Simulation summary

We ran DFT-r2SCAN on LiGdAl4 in F-43m, #216 and found that its ΔE_f is -0.28 eV/atom. We ran PBE+U on Ba2FeSbO6 in Cmmm, #65 and found that its net spin moment is 0.00 μB per atom. When Ta2VRu3 in P2/m, #10 is calculated with DFT-PBE, the energy above the lowest-energy combination of other phases is 18 meV per atom. We ran DFT-PBE on hexagonal MnFeP (transition: Curie) and found that its magnetic disordering energy is 106 meV per spin, its local magnetic moment ratio m_disordered/m_ordered is 85 % and its pressure of the spin-disordered paramagnetic state relative to the magnetically ordered state is -1.3 GPa. When Bi2Mn3O8F2 in C2/m, #12 is calculated with DFT-r2SCAN, the mean atomic volume is 12.8 Å3/atom. We ran an independent-particle absorption spectrum (r2SCAN, shifted to HSE06's gap) on scheelite-type LiBiF4 (gap: HSE06, wavelength: 589, thickness: 500) and found that its Abbe number is 44.4. We ran r2SCAN+rVV10 fit to orders on Rb2CrI2Cl2 in Cmce, #64 and found that its width of the magnon spectrum from mapping the energies of magnetic orders onto a spin model is 95 meV and its paramagnetic Curie temperature θ_p by total-energy mapping of magnetic orders is 369 K. When LuTeF in Pnma is calculated with DD-r2SCANH with spin-orbit coupling, the calculated band gap is 2.88 eV.